formula; space group; case; method; remark; result
InGaZnO4; P2/m; complex of a Zn-on-Ga antisite and a N dopant on an O site, with its cations ordered, on the O site with 2 Ga + 2 Zn neighbours at a mean 2.03 Å, net spin 1 μB at charge -1 and 0 μB at charge -2; HSE06 hybrid DFT; "the pair isn't bound at some charges; such values missed their lab check"; "E(q = -1, Req of q = -2) − E(q = -1, Req of q = -1) 1.08 eV; Huang–Rhys factor S for relaxation in charge state -1 from the geometry of charge state -2 48; effective phonon energy at charge -1, -1/-2 configuration coordinate 18 meV; E(q = -2, Req of q = -1) − E(q = -2, Req of q = -2) 1.23 eV; Huang–Rhys factor S for relaxation in charge state -2 from the geometry of charge state -1 47; effective phonon energy at charge -2, -1/-2 configuration coordinate 23 meV"
a single Fe adatom on bare tetragonal W2N(001), of the β-Mo2N type; -; -; RPBE; "the same calculation in r2SCAN+rVV10 missed its lab check on metal adatoms; the adatom is only metastable, as it can enter the surface; the adatom is metastable, as it's lower once it enters or rearranges the surface; the surface is metastable, as it has a lower form"; adatom adsorption energy, E_ads = E(slab+atom) − E(slab) − E(atom) -3.548 eV
O vacancy with added NH near the interface of amorphous HfO2 on amorphous InGa3Zn2O8; -; 0.2 Å into the amorphous HfO2 from interface 1; r2SCAN meta-GGA; "one site in one model; the glass itself may hold the carrier; the passivant doesn't stay bonded at the defect; includes a wider rearrangement of the stack; the same calculation in HSE06 missed its lab check"; Et − Ev (+5/+4), a-InGa3Zn2O8 1.00 eV
ordered Hf0.5Zr0.5O2; Pc; complex of an O vacancy and a Mg dopant on a Hf site, on the O site with 2 Hf + 1 Zr neighbours at a mean 2.11 Å, net spin 0 μB at charge +2 and 1 μB at charge +1; r2SCAN meta-GGA; "one charge is never the lowest (negative U); one vibration describes it poorly; such values missed their lab check"; "effective phonon energy at charge +2, +2/+1 configuration coordinate 57 meV; effective phonon energy at charge +1, +2/+1 configuration coordinate 26 meV"
3C-SiC; F-43m; Mg dopant on a Si site, 3C polytype, charge +1, spin 3/2, about Td symmetry, nucleus: Si with 4 C at 1.88 Å, 4.61 Å from the atom with the most spin, mean of 12 alike; PBEsol on HSE06 geometries; -; spin density integrated over the atom's Voronoi cell 0.006 electrons
thermal atomic layer deposition of MoSi2 from MoO2Br2 followed by SiH3N(CH3)2 on the Si-terminated (112) surface of tetragonal MoSi2; -; doses: 10 Pa for 2 s then 100 Pa for 10 s, with 5 s purges; a mean-field microkinetic model on RPBE//rev-vdW-DF2 (worse than guessing on published processes); "this model missed its lab check; some by-products' volatility is assumed; saturation is unsure, as dense layers rebuild the surface; no growth of MoSi2, with solid SiO2 favoured; that may be false, as this functional puts deposition too far uphill"; "net Mo GPC at 200 °C 0.00 atoms/nm²; net Si GPC at 200 °C 0.00 atoms/nm²; net Mo GPC at 300 °C 0.00 atoms/nm²; net Si GPC at 300 °C 0.030 atoms/nm²"
orthorhombic-phase (100) Hf0.5Zr0.5O2 on top of a-SiO2; -; "Si atom (bonded to 3 O at 1.61 to 1.65 Å and 1 Si at 2.38 Å; 1.4 Å from the defect's centre; 5.1 Å into the amorphous SiO2 from the interface) at an O vacancy (charge 0; 5.7 Å into the amorphous SiO2 from the interface) in a stack"; HSE06 ΔSCF; "atoms' shifts narrowly missed their lab check; one small model of the interface; the alloy is an ordered stand-in; the frozen core made Si's shifts 12% too large in test molecules"; XPS binding-energy shift of Si 2p from the same atom's defect-free value -0.79 eV
2×1 reconstruction of the clean Ge(001) surface; -; "reaction Si(SiH3)4(g) → Si(SiH3)3* + SiH3* (dissociative adsorption; the two halves go to facing atoms of two dimer rows) at whichever two nearby dimer atoms give the lowest path (bare Ge and bare Ge), 2.56 nm² cell"; rev-vdW-DF2//r²SCAN+rVV10; not checked against measurements; "pre-reaction adsorption energy, negative when bound -0.74 eV; reaction energy relative to the separated reactants -1.68 eV; E(product, best site found) − E(separated reactants) -2.03 eV"
cubic Y2O3; Ia-3; Cl migration by the interstitial mechanism, path: the lowest for long-range travel, charge +1; HSE06 hybrid DFT; "a rival form or path lies close; not checked against measurements"; "migration volume (positive if pressure raises the barrier) -1.7 Å^3; strain derivative of the migration barrier for biaxial strain in the (001) plane (tensile positive), minimum over orientations -15 meV/%; strain derivative of the migration barrier for biaxial strain in the (001) plane (tensile positive), maximum over orientations 54 meV/%; minimum strain derivative of the migration barrier over orientations, uniaxial stress along [110] (tensile strain positive) -31 meV/%; highest change in migration barrier per unit tensile strain over all orientations, uniaxial stress along [110] 65 meV/%"
uncovered (111) face of aluminum; -; "surface Al atom (bonded to H and 7 Al; 0.2 Å above the adsorbate-free surface's top heavy atom) beside the adsorbed product of the step H2O → OH* + H* (H2O dissociates at a bond to H), coverage 0.91 per nm²"; r²SCAN ΔSCF on r²SCAN+rVV10 geometries; "its lab check passed, but had no case like this; the product may have lower forms"; "Al 2p3/2 binding energy (referenced to the Fermi level, calibrated to one measured line) 72.57 eV; XPS chemical shift of Al 2p3/2 from the substrate component -0.08 eV; Al 2p3/2 CLS in the initial-state approximation, relative to the substrate peak -0.10 eV; ΔBE_final(Al 2p3/2) vs. substrate peak 0.02 eV"
zinc-blende GaAs; F-43m; Na on Ga's site, net spin 1 μB at charge -1 and 0 μB at charge -2; HISS; such values missed their lab check; "vertical luminescence energy for conduction-band electron capture, initial defect charge -1 0.79 eV; vertical photoionisation energy for hole release from charge state -1 0.93 eV"
gaseous GaMe2(iPr-amd); -; name: (N,N'-diisopropylacetamidinato)dimethylgallium; ωB97X-D3(BJ); -; "gallium–carbon distance (centre to ligand) 1.973 Å; gallium–nitrogen distance (centre to ligand) 2.024 Å; C-Ga-C bond angle 125 degrees; bond angle ∠(C–Ga–N) 113 degrees; N-Ga-N bond angle 65 degrees"